Q: What does ωB97M-V/SMD//B3LYP-D4 give for the aqueous cleavage of the Si-H bond of Si-H on the dimer of a nine-atom cage cut from Si(100) and capped with H (a cluster model of silicon) by water (3 additional explicit water molecules, pure water, associative mechanism) (remark: this method missed its lab check)?
A: The free energy of the pre-reaction complex with respect to the isolated reactants at 25 °C is 20.6 kJ/mol, the ΔG(separated reactants → intermediate adduct) at 25 °C is 118.2 kJ/mol, the G(TS2) − G(separated reactants) for Si–H cleavage with 2 H transfers at 25 °C is 138.6 kJ/mol and the Gibbs free energy of the product complex relative to the separated reactants at 25 °C is -20.8 kJ/mol.

Q: What does r2SCAN+rVV10//rev-vdW-DF2 give for Ni(CH3CH(CH3)NC(CH2)NCH(CH3)CH3)(iPr-amd) adsorbed on Ni/Si-terminated NiSi(111) (iPr-amd: N,N'-diisopropylacetamidinate) (remark: the same calculation in rev-vdW-DF2 missed its lab check; some starts fell apart, so it may be short-lived)?
A: The E<sub>form</sub> using solid Ni and CH<sub>4</sub>, NH<sub>3</sub> and H<sub>2</sub> gases as references is 12.26 eV.

Task: estimate the r2SCAN+rVV10 result for Pca2₁ Hf<sub>0.5</sub>Zr<sub>0.5</sub>O<sub>2</sub> with 3.12% Ca on cation sites, compensated by vacancies on 1.56% of O sites (unstressed, one Zr<sub>16</sub>Hf<sub>15</sub>CaO<sub>63</sub> special quasi-random structure, single-domain, long axis labelled 1, positive 3 along the polarization relative to the fluorite parent phase) (remark: not checked against measurements).
Answer: piezoelectric stress constant e33 -1.38 C/m², piezoelectric stress constant e31 -1.29 C/m², piezoelectric stress constant e32 -1.62 C/m², piezoelectric stress constant e15 -0.19 C/m² and piezoelectric stress constant e24 0.64 C/m²

Q: What does rev-vdW-DF2 give for breakdown of AlH(CH<sub>3</sub>)F already adsorbed on Al/Rh-terminated RhAl(110) into AlHF* and CH<sub>3</sub>* (remark: this method puts whole depositions too far uphill; a bond is so stretched that an adsorbate may be little more than its pieces)?
A: The energy change of the surface reaction, each species adsorbed on its own is 0.35 eV.

Q: What does HSE06 on r2SCAN+rVV10 geometries give for layered hexagonal (held flat) AlN with Yb on 8.33% of the cation sites (stress-free, one quasi-random Al44Yb4N48 cell) (remark: this method missed its lab check; 4f levels left out)?
A: The computed bandgap energy (counting any defect levels) is 4.2 eV.

Task: estimate the a mean-field microkinetic model on RPBE//rev-vdW-DF2 (worse than guessing on published processes) result for AB-type thermal ALD of Ru on the Ru(0001) surface (A = Ru(cymene)(TMM), B = O<sub>3</sub>) (doses: 10 Pa for 2 s then 100 Pa for 10 s, with 5 s purges, cymene: p-cymene, tmm: trimethylenemethane) (remark: this model missed its lab check; the model has no sink for the precursor's carbon, so any that stays limits growth; no growth of Ru, with solid RuO2 favoured; that may be false, as this functional puts deposition too far uphill).
Answer: net GPC (Ru, 100 °C) 0.00 atoms/nm², net GPC (Ru, 200 °C) 0.00 atoms/nm² and net GPC (Ru, 300 °C) 0.00 atoms/nm²

Q: What does r²SCAN give for Sn substituting for Al at the Σ5 (310)[001] symmetric tilt grain boundary in CsCl-type RuAl (3.55 solute atoms per nm²)?
A: The closest Sn-Ru approach is 2.63 Å, the closest Sn-Al approach is 2.76 Å, the minimum Sn-Sn distance is 2.98 Å, the Bader-analysis charge state of the tin solute (negative = electrons gained) is 0.16 e and the Δδ<sub>n</sub> (normal expansion, relative to clean GB) is 0.21 Å.

Q: What does optB88-vdW//rev-vdW-DF2 give for the decomposition of the ZnCl adsorbate to Zn and Cl adatoms on rhodium (111) (remark: this method puts whole depositions too far uphill)?
A: The energy change of the surface reaction, each species adsorbed on its own is -0.17 eV.

Task: estimate the PBE0-D3(BJ) result for the gas-phase reaction RuCl2 → RuCl + Cl (remark: not checked against measurements; spin-orbit coupling is treated only roughly).
Answer: DH_298 (bond dissociation enthalpy) 402.9 kJ/mol and reaction entropy at 298 K and 1 bar 125 J/(mol K)

Q: What does r2SCAN+rVV10 give for MoCl5 adsorbed on a full inhibitor layer of butanethiol (bound by BuSH + OH* → C4H9S* + H2O; 5.7 per nm²) on (0001) surface of wurtzite CoO bearing 5.7 bridging OH groups per square nanometre, representing cobalt native oxide (1.40 nm² periodic slab model) (remark: not checked against measurements)?
A: The molecular adsorption energy, E(surface + molecule) − E(surface) − E(molecule) is -0.74 eV.

Q: What does GGA-PBEsol give for Ir on Al's site in wurtzite AlN [P63mc] (charge +2) (remark: from a small supercell, whose images affect the defect strongly)?
A: The on-site force constant of Ir along the softest direction is 15.8 eV/Å², the middle eigenvalue of the on-site force-constant matrix of Ir is 33.1 eV/Å² and the on-site force constant of Ir along the stiffest direction is 33.1 eV/Å².

Task: estimate the r2SCAN+rVV10 result for La-doped wurtzite GaN with La on 16.7% of cation sites ((0001) film, +1% biaxial strain, one Ga<sub>40</sub>La<sub>8</sub>N<sub>48</sub> SQS).
Answer: ρ 6.164 g/cm³, effective polar phonon frequency perpendicular to the c axis 449 cm^-1 and effective polar-mode frequency along the c-axis 419 cm^-1

Q: What does RPBE give for interstitial B at the coincidence interface of Si-terminated CoSi2(111) with Si-terminated 3C-SiC(111) (one solute atom per 1.10 nm², matched at 9:13 surface cells, rotated by 13.9°, SiC strained by 1.5% and 1.5%) (remark: the same calculation in r2SCAN missed its lab check; an idealized interface, with no sites tried inside the SiC; includes a transfer of charge that parted faces wouldn't have)?
A: The Rice-Wang strengthening energy per solute atom (positive = strengthening, negative = embrittling), solute remaining on the SiC surface is -0.20 eV.

Q: What does r2SCAN on HSE06 geometries give for a pair made of a Si monovacancy and a substitutional As impurity at the Si site (V<sub>Si</sub>–As<sub>Si</sub>) in 4H-carborundum (4H polytype, charge -2, spin 1/2, on the quasi-cubic site of Si and the quasi-cubic site of Si, about C1 symmetry, nucleus: As with 4 C at 1.81 to 1.96 Å, part of the defect, 4.87 Å from the atom with the most spin) (remark: the isotropic part lacks core polarization; in a test radical the isotropic part was over 25% off the all-electron value)?
A: The A<sub>iso</sub>(⁷⁵As) is 3.24 MHz and the axial component T of the As-75 hyperfine tensor (A∥ = a<sub>iso</sub> + 2T) is 0.78 MHz.

Q: What does DD-PBE0 give for H at an interstitial site in amorphous In-Ga-Zn oxide (In:Ga:Zn = 1:4:1 at. ratio) (simulation cell of 174 atoms, sample ID 7) (remark: a learned potential made the glass; not checked against measurements)?
A: The +1/-1 charge-state transition level measured downward from the CBM (each charge at its preferred site, non-hydride configurations excluded at -1) is 0.09 eV and the trap depth below E<sub>C</sub> of the (+1/-1) level, with the energetically preferred site taken for each charge is 0.09 eV.

Q: What does B2GP-PLYP-D3(BJ)//ωB97X-D3(BJ) give for gaseous MnO2F⁻ (quartet, anion of: fluorodioxomanganese) (remark: a ground state's spin is unsure; spin-contaminated)?
A: The change in electronic energy from quartet to doublet is -0.70 eV.

Q: What does HSE06-D3(BJ)//r2SCAN+rVV10 give for the reaction MoCl4* + H2 → MoHCl3* + HCl on amorphous Si<sub>3</sub>N<sub>4</sub> substrate (NH<sub>2</sub> density 4.3/nm², NH density 4.3/nm²) after HCl-eliminating chemisorption of the MoCl<sub>5</sub> precursor on N-H* to give N-MoCl<sub>4</sub>* (1.16 nm² periodic slab model) (remark: not checked against measurements; its edge-sharing tetrahedra may be unusually reactive; one patch of a glass that a learned potential made; the precursor's own reaction is doubtful; the slab has a lower form)?
A: The activation barrier relative to the adsorbed state is 0.92 eV, the TS energy relative to separated reactants is 0.83 eV, the overall energy change of reaction from isolated reactants to isolated products is 0.80 eV and the annealed-surface reaction energy, separated reactants to separated products is 0.48 eV.

Q: What does TASK on r2SCAN+rVV10 geometries give for a zero-bias junction of w-Al<sub>0.67</sub>Sc<sub>0.33</sub>N(0001) with Ti-terminated TiN(111) on both sides (8 cation planes thick, ordered alloy with zigzag chains of the rarer cation, at +2% biaxial strain, rock-salt TiN strained to fit the film, abrupt single-domain model) (remark: the same calculation in r2SCAN+rVV10 missed its lab check; includes any change in the interface's bonding)?
A: The electron barrier change ΔΦ<sub>n</sub> upon polarization switching (away from the electrode minus toward it) is -1.17 eV.

Task: estimate the rev-vdW-DF2//r2SCAN+rVV10 result for hydroxylated rutile SnO<sub>2</sub>(110) with 4.7 terminal OH and 4.7 bridging OH per nm², with XeF<sub>2</sub> adsorbed (not dissociated, surface concentration 0.78E14 cm-2) (remark: not checked against measurements; depends on the slab's thickness).
Answer: adsorption energy E<sub>ads</sub> (negative = exothermic) -0.36 eV

Task: estimate the r²SCAN result for an In atom (with a share of the trapped electrons; neighbours O at 2.12, 2.19, 2.27 and 2.44 Å; nearest metal Zn at 3.04 Å; 2.59 Å from the defect) at interstitial H (charge -1; as a hydroxyl; nearest metals Zn at 2.5 Å, Ga at 2.5 Å, In at 2.6 Å, Zn at 2.6 Å and Zn at 2.9 Å) in amorphous mixed oxide of indium, gallium and zinc in the atomic proportions 1:3:6 (remark: not checked against measurements; a learned potential made the glass; metals trap two of the electrons, and in HSE06 such forms are almost never as stable as charge +1; includes a lasting rearrangement of the glass; without the cell's charged background, about 0.2 eV higher per unit of positive charge; with the core hole its sign may differ).
Answer: initial-state ΔBE(In 1s) vs. the In mean in the defect-free film 0.11 eV and initial-state ΔBE(In 1s) vs. the same atom without the defect -0.09 eV

Task: estimate the transition-state theory on r2SCAN+rVV10 result for the reaction O-H* + Ta(NMe2)5 → O-Ta(NMe2)4* + HNMe2 (Ta(NMe2)5 = pentakis(dimethylamido)tantalum) on Cu2O(100) with 5.6 bridging OH per nm² (a model of copper's native oxide) (1.43 nm² cell, gas at 10 Pa) (remark: not checked against measurements).
Answer: E<sub>a</sub>,des of the gaseous product at 250 °C (Arrhenius) 0.79 eV, log10(A<sub>des</sub> / s⁻¹) for the gaseous product at 250 °C 18.9 and 250 °C desorption rate constant of the gaseous product, as log10(k/s⁻¹) 11.3

Q: What does HISS give for N<sub>2</sub> as a molecular interstitial in an amorphous oxide with cation composition In:Zn = 2:1 (void-adjacent site where it sits as molecular N<sub>2</sub> in charge state 0, neither N bonded to a metal, E<sub>F</sub> at the CBM, relative to N<sub>2</sub> gas) (remark: a learned potential made the glass; not checked against measurements; without dispersion; one site in one model)?
A: The energy required to form the defect in charge state 0 is 0.61 eV.

Q: What does GGA-PBEsol give for Dy-doped wurtzite AlN with Dy on 33.3% of cation sites (zero stress, one Al<sub>32</sub>Dy<sub>16</sub>N<sub>48</sub> SQS supercell, coherent switching path through the planar layered-hexagonal structure) (remark: not checked against measurements)?
A: The polarization switching barrier is 184.3 meV per formula unit, the ΔE between final and initial polarization states, E<sub>final</sub> − E<sub>initial</sub>, with dopants kept on their original sites is 1.9 meV per formula unit and the P<sub>sp</sub> (half the switching charge along c) is 106.5 μC/cm2.

Q: What does GGA-PBEsol give for Lu<sub>2</sub>MgGe<sub>2</sub> [P4/mbm] (crystal structure from r2SCAN)?
A: The ρ₀λ product along a (constant mean free path approximation) is 38.5 ×10⁻¹⁶ Ω m², the product of bulk resistivity and electron mean free path for current along c, with constant mean free path is 19.8 ×10⁻¹⁶ Ω m² and the ρ<sub>0λ</sub> from the directionally averaged conductivity in the constant-mean-free-path approximation is 29.3 ×10⁻¹⁶ Ω m².

Task: estimate the r2SCAN-D4//ωB97X-D3(BJ) result for the gas-phase dissociative ionization e⁻ + Mo(CO)4(NMe3) → Mo(CO)4 + NMe3⁺ + 2 e⁻ (remark: not checked against measurements).
Answer: thermodynamic threshold (T = 0 K) 8.90 eV

Task: estimate the B2GP-PLYP-D3(BJ)//ωB97X-D3(BJ) result for the gas-phase dissociative ionization e⁻ + SiMe(NMe2)2 → Si(NMe2)2 + CH3⁺ + 2 e⁻ (remark: not checked against measurements).
Answer: thermodynamic threshold (T = 0 K) 11.48 eV

Q: What does LAK on r2SCAN geometries give for Sb-doped Si<sub>3</sub>Ge (P-4m2, 6.25% of Ge sites substituted, 7.5×10²⁰ cm⁻³) (ordered alloy, neutral dopants in a periodic supercell, undoped r2SCAN lattice parameters, without SOC) (remark: the same calculation in HSE06 missed its lab check)?
A: The computed energy gap change of the dopant-free host with an equal number of excess electrons in a homogeneous neutralizing background is 0.003 eV.

Task: estimate the r2SCAN-D4//ωB97X-D3(BJ) result for the gas-phase dissociative electron attachment e⁻ + Si(OH)(OEt)2 → Si(OEt)2⁻ + OH (remark: not checked against measurements).
Answer: thermodynamic threshold (T = 0 K) 3.57 eV

Q: What does PBEsol on rescaled r2SCAN geometries give for a H interstitial defect (H<sub>i</sub>) in TiAlN<sub>2</sub> [I4<sub>1</sub>/amd] (ground-state site, H source gas: H<sub>2</sub>) (remark: not checked against measurements)?
A: The solution energy without ZPE correction is 2.31 eV and the ZPE-corrected solution energy (ZPE from r2SCAN) is 2.46 eV.

Task: estimate the r²SCAN result for an O atom (bonded to 3 In and 1 Zn; 3.90 Å from the defect) at interstitial H (charge -1; as a hydroxyl; nearest metals In at 2.4 Å, In at 2.6 Å, Zn at 2.6 Å, In at 2.6 Å and In at 3.3 Å) in amorphous mixed oxide of indium, gallium and zinc in the atomic proportions 2:1:1 (remark: such values missed their lab check; a learned potential made the glass; it may ionize in a larger cell; metals trap two of the electrons, and in HSE06 such forms are almost never as stable as charge +1).
Answer: ¹⁷O quadrupolar coupling constant C_Q -1.84 MHz and asymmetry parameter of the nuclear quadrupole interaction 0.64

Q: What does r2SCAN+rVV10//rev-vdW-DF2 give for solid In(C5H7O3)3 (C5H7O3 has SMILES COC(=O)C=C(C)[O-]) (molecular crystal, space group P-1, 2 formula units per primitive cell, hypothetical packing copied from the Al analogue) (remark: the same calculation in rev-vdW-DF2 missed its lab check on differences between like compounds)?
A: The sublimation energy at 0 K without ZPE is 149.5 kJ/mol and the molar enthalpy of sublimation at T = 298 K, taken as the electronic sublimation energy minus 2RT is 144.6 kJ/mol.

Task: estimate the GGA-PBEsol result for the Pt–vacancy pair moving on the Ti sublattice in C54 titanium disilicide [Fddd] (path: the lowest for long-range travel along one line) (remark: a rival form or path lies close; not checked against measurements).
Answer: volume of migration, defined as +∂E<sub>m</sub>/∂p 8.5 Å^3, strain derivative of the migration barrier for biaxial strain in the (001) plane (tensile positive) -123 meV/% and strain derivative of the migration barrier for uniaxial stress along [100] (tensile strain positive) -63 meV/%